formula	case	functional	remark	result
hydrogen-passivated silicon (001) surface with 2×1 periodicity	reaction BCl3(g) + H* → BCl2* + HCl(g) (exchange with a surface group; the two bonds swap partners) at a surface Si atom, surface cell area 2.36 nm²	rev-vdW-DF2//r2SCAN+rVV10	not checked against measurements	adsorption energy of the reactant before it reacts (negative values mean binding) -0.26 eV; overall reaction energy, from separated reactants to separated products 0.53 eV; reaction energy from separated reactants to adsorbed products, before desorption 0.37 eV; energy needed to release the adsorbed product into the gas phase 0.16 eV
α-quartz SiO2(0001) with a geminal silanol density of 9.7 nm⁻²	etch step (*O)2SiF2 + CHF3(g) → (*O)SiF3 + *OCHF2 (CHF3 breaking the Si-O back bond), 1.44 nm² supercell	HSE06-D3(BJ)//r2SCAN+rVV10	not checked against measurements	ΔE_ads prior to reaction (< 0 when bound) -0.28 eV; product energy minus the sum of the isolated reactant energies 1.70 eV; net energy change from non-interacting reactants to product at the preferred site among those tested 1.06 eV